Formula & Space group & Theory & Shear elastic modulus [GPa] & Elastic modulus [GPa] \\
\hline
C$_2$RuSm & Cmcm & r2SCAN meta-GGA & 97 & 246 \\
Bi3(TeO6)(BO3) & P63 & r2SCAN meta-GGA & 37 & 95 \\